According to DFT (PBEsol), hexagonal ScHfInN in P-6m2 has a phonon-limited resistivity at 300 K along the best direction of 8.49 μΩ cm, a ratio of the highest to the lowest resistivity by direction of 11.86, a phonon-limited resistivity at 77 K by Ziman's formula of 1.60 μΩ cm, a rise of the phonon-limited resistivity with temperature at 300 K of 0.401 % per K, a Drude lifetime of the electrons at 300 K of 26.4 fs and a plasma energy in PBEsol of 3.90 eV.